DFT results

La4Ir2Br [R-3m], 193Ir Mössbauer spectrum by r2SCAN+rVV10 -> isomer shift (IS) at the Ir site relative to Ir metal 3.80 mm/s
1T-IrTe2, 193Ir Mössbauer effect by r2SCAN+rVV10 -> isomer shift (IS) at the Ir site relative to Ir metal -0.29 mm/s
orthorhombic MgIrCuZn [Pmmm], 193Ir Mössbauer effect by r2SCAN -> isomer shift (IS) at the Ir site relative to Ir metal -0.50 mm/s
orthorhombic SrIr2Ga3 [Cmcm], 193Ir Mössbauer effect by r2SCAN -> isomer shift (IS) at the Ir site relative to Ir metal -0.34 mm/s